compound, symmetry, system, method, remark, result, expt.
LiCuCl2, No. 123, -, GGA-PBEsol, -, effective mass of electrons 0.29 m₀, -
HfZr3Se8, No. 115, at 0.5 GPa, PBE0@PBE, "doubtful: the step to a band edge, which was taken from another method's bands, may not hold here", calculated minimum direct energy gap 1.892 eV, -
Sn2NF, No. 31, -3% uniaxial strain along [100], LDA, -, strain energy E_s 4.195 meV per atom; uniaxial stress σ (positive in tension) -2.606 GPa, -
alumina, No. 160, -, GGA-PBEsol, -, polycrystalline shear wave velocity 5.483 km s⁻¹; θ_D from elastic constants 870.9 K, "Al2O3 (R-3c): transverse speed of sound 6.373 km/s (polycrystal, Lucalox); Al2O3 (phase not stated): Debye temperature 920 K (approximate)"